* As₃BrCl₂Zn₆ (P31m), (101̄0) facet, 6.2 Å film: PBEsol ionization potential (IP) 5.4 eV
* GeSi (Ama2), (010) facet, 11.1 Å film, hydrogen-capped: PBEsol ionization potential (IP) 4.7 eV
* BiSbSnTe₄ (R3m), isolated sheet, 1 layer: LDA ionization potential (IP) 5.1 eV
* Li2MnO2 (P-3m1), (0001) surface, 15.7 Å film: PBEsol+U ionization potential (IP) 2.4 eV
* CdO₂Zn (R3m), (112̄0) facet, 5.0 Å film: PBEsol ionization potential (IP) 5.7 eV
* InS (indium monosulfide) (P6̄m2), isolated sheet, 1 layer: r2SCAN+D3(BJ) ionization potential (IP) 6.7 eV
* TiO2(B) (C2/m), (100) surface, 17.3 Å film: PBEsol+U ionization potential (IP) 7.2 eV [observed: TiO2 (anatase, I41/amd): ionisation energy = 7.3 eV (valence band maximum relative to vacuum)]
* SSe₃Sn₂, substitutional Ga on the Sn site (next to 6 Se) in a sheet, 1 in 12: HSE06 ionization potential (IP) 6.6 eV
* 1T-hafnium disulphide (P3̄m1), isolated sheet, 2 layers: PBE+D3(BJ) ionization potential (IP) 6.3 eV
* In2Te5 (Cmc21), sheet, 2 layers: PBE0@PBE ionization potential (IP) 5.7 eV
* B₂O₃ (boric oxide) (R3̄c), isolated sheet, 1 layer: LDA ionization potential (IP) 7.4 eV
* AsPSiZn (R3m), (112̄0) facet, 3.9 Å film: PBE+D3 ionization potential (IP) 4.9 eV
* Cd₅S₂Se₂Te (I4̄m2), (100) facet, 4.3 Å film: r²SCAN ionization potential (IP) 5.6 eV
* beta-silicon nitride, (0001) facet, 7.3 Å film: PBEsol+D3(BJ) ionization potential (IP) 5.7 eV
* InN₂Sc (R3̄m), (112̄0) facet, 6.5 Å film: PBEsol ionization potential (IP) 4.3 eV
* tetragonal germanium(IV) sulfide (I4̄2d), (110) facet, 5.9 Å film: HSE06 ionization potential (IP) 7.4 eV
* AlN (aluminum nitride), (101̄0) facet, 5.4 Å film: HSE06@PBE ionization potential (IP) 6.6 eV [observed: AlN (P63mc): ionisation energy = 9.5 eV (air-exposed epitaxial film, unchanged after sputter and anneal, synchrotron ARUPS)]
* CsI3 (Pnma), (010) surface, 13.6 Å film: PBEsol ionization potential (IP) 5.7 eV
* WSeTe (Imm2), sheet, 2 layers: rev-vdW-DF2 ionization potential (IP) 4.9 eV
* In₂SSe, isolated sheet: PBEsol ionization potential (IP) 6.2 eV
* BaF₈PbSn₂ (C2/m), isolated sheet, 2 layers: HSE06@PBE ionization potential (IP) 6.7 eV
* C₂SiZr (R3m), (112̄0) facet, 8.2 Å film: LDA ionization potential (IP) 3.9 eV
* BiSSbTe₂ (Pm), (010) facet, 14.7 Å film: PBE0@PBE ionization potential (IP) 5.4 eV
* GaIn₂P₃ (Imm2), (010) facet, 18.2 Å film: WC ionization potential (IP) 5.1 eV